Calculated properties

## TiBrCl2 in Amm2
r²SCAN+U+rVV10 results
mean Bader basin volume (Ti): 9.4 Å³
mean Bader basin volume (Br): 34.5 Å³
mean Bader basin volume (Cl): 30.3 Å³

## At3InTl2 in Immm
r²SCAN+rVV10 results
mean Bader basin volume (Tl): 34.1 Å³
mean Bader basin volume (In): 32.8 Å³
mean Bader basin volume (At): 53.2 Å³

## Au3Ba2PtSb4 in P-4m2
r²SCAN+rVV10 results
mean Bader basin volume (Ba): 26.4 Å³
mean Bader basin volume (Pt): 25.7 Å³
mean Bader basin volume (Au): 25.9 Å³
mean Bader basin volume (Sb): 25.4 Å³

## FeMoTi2 in Pmma
DFT-r2SCAN results
mean Bader basin volume (Ti): 10.4 Å³
mean Bader basin volume (Mo): 20.6 Å³
mean Bader basin volume (Fe): 17.3 Å³

## F5GaMn in C2/c
r²SCAN+U results
mean Bader basin volume (Mn): 10.1 Å³
mean Bader basin volume (Ga): 6.4 Å³
mean Bader basin volume (F): 14.6 Å³

## SeTaTi in P4/nmm
r²SCAN+rVV10 results
mean Bader basin volume (Ti): 11.2 Å³
mean Bader basin volume (Ta): 19.1 Å³
mean Bader basin volume (Se): 25.2 Å³

## Ga4In4Sn in I4/mmm
DFT-r2SCAN results
mean Bader basin volume (In): 23.8 Å³
mean Bader basin volume (Ga): 20.8 Å³
mean Bader basin volume (Sn): 27.1 Å³

## Sc3RhGaAl2Si2 in Amm2
DFT-r2SCAN results
mean Bader basin volume (Sc): 11.3 Å³
mean Bader basin volume (Rh): 28.9 Å³
mean Bader basin volume (Ga): 17.1 Å³
mean Bader basin volume (Al): 8.7 Å³
mean Bader basin volume (Si): 27.2 Å³

## CuMnS4V in Imma
DFT-r2SCAN results
mean Bader basin volume (Cu): 13.3 Å³
mean Bader basin volume (Mn): 9.5 Å³
mean Bader basin volume (V): 9.4 Å³
mean Bader basin volume (S): 22.0 Å³

## AgCu7 in C2/m
DFT-r2SCAN results
mean Bader basin volume (Cu): 11.7 Å³
mean Bader basin volume (Ag): 15.4 Å³

## Ba6Br5Ga in C2/m
r²SCAN+rVV10 results
mean Bader basin volume (Ba): 32.0 Å³
mean Bader basin volume (Ga): 52.8 Å³
mean Bader basin volume (Br): 40.4 Å³

## Cl6CsInMn2 in C2/c
r²SCAN+U+rVV10 results
mean Bader basin volume (Cs): 38.2 Å³
mean Bader basin volume (Mn): 14.1 Å³
mean Bader basin volume (In): 31.1 Å³
mean Bader basin volume (Cl): 33.3 Å³

## Li2MgSnCl6 in R3
DFT-r2SCAN results
mean Bader basin volume (Li): 3.8 Å³
mean Bader basin volume (Mg): 5.7 Å³
mean Bader basin volume (Sn): 22.3 Å³
mean Bader basin volume (Cl): 31.3 Å³

## Co3NiSe4 in P-43m
DFT-r2SCAN results
mean Bader basin volume (Ni): 12.3 Å³
mean Bader basin volume (Co): 12.9 Å³
mean Bader basin volume (Se): 26.9 Å³

## Ca2InSi2 in Cmmm
DFT-r2SCAN results
mean Bader basin volume (Ca): 14.8 Å³
mean Bader basin volume (In): 38.1 Å³
mean Bader basin volume (Si): 26.2 Å³

## Ca2Ga3Ir in P63/mmc
DFT-r2SCAN results
mean Bader basin volume (Ca): 13.5 Å³
mean Bader basin volume (Ir): 26.8 Å³
mean Bader basin volume (Ga): 19.8 Å³

## 1M-C6CoK3N6
DFT-r2SCAN results
mean Bader basin volume (K): 21.6 Å³
mean Bader basin volume (Co): 7.8 Å³
mean Bader basin volume (C): 10.9 Å³
mean Bader basin volume (N): 24.4 Å³

## Co3MnPt4 in Pmma
DFT-r2SCAN results
mean Bader basin volume (Mn): 9.6 Å³
mean Bader basin volume (Co): 10.2 Å³
mean Bader basin volume (Pt): 17.3 Å³

## Ca2P3Rh3 in Immm
DFT-r2SCAN results
mean Bader basin volume (Ca): 12.4 Å³
mean Bader basin volume (Rh): 18.7 Å³
mean Bader basin volume (P): 17.9 Å³

## Ba4PdPt3 in Pmm2
DFT-r2SCAN results
mean Bader basin volume (Ba): 27.6 Å³
mean Bader basin volume (Pd): 30.3 Å³
mean Bader basin volume (Pt): 32.6 Å³

## Ba2CuSn4Zn3 in P-4m2
DFT-r2SCAN results
mean Bader basin volume (Ba): 27.3 Å³
mean Bader basin volume (Cu): 18.7 Å³
mean Bader basin volume (Zn): 19.4 Å³
mean Bader basin volume (Sn): 29.7 Å³

## GaSiSr2 in P21/m
DFT-r2SCAN results
mean Bader basin volume (Sr): 22.3 Å³
mean Bader basin volume (Ga): 35.2 Å³
mean Bader basin volume (Si): 37.9 Å³

## CuInCrTe3 in P21/m
r²SCAN+rVV10 results
mean Bader basin volume (Cu): 13.9 Å³
mean Bader basin volume (In): 24.5 Å³
mean Bader basin volume (Cr): 12.4 Å³
mean Bader basin volume (Te): 33.7 Å³

## C6H4Cl3CsN2O3 in P21/m
r²SCAN+rVV10 results
mean Bader basin volume (Cs): 35.7 Å³
mean Bader basin volume (C): 7.6 Å³
mean Bader basin volume (O): 18.3 Å³
mean Bader basin volume (N): 15.6 Å³
mean Bader basin volume (H): 2.4 Å³
mean Bader basin volume (Cl): 28.4 Å³